Simulation summary

strontia (SrO) in P63/mmc, no. 194 was studied in hybrid DFT (HSE06), where its calculated E_gap equals 4.53 eV. When SrO (Fm-3m) is measured, the band gap is 6.0 eV.
Cs4Pa3PuS12 in Im-3m was studied in hybrid DFT (HSE06) (remark: HSE06 closes the semilocal gap, though in our runs on magnetic salts it nearly always widened so narrow a gap, so its electrons may have settled in another state), where its calculated E_gap equals 0.00 eV.